First-principles data

SrMgPtGe2 [I-4m2] by BEEF-vdW -> ΔE_f -0.61 eV atom⁻¹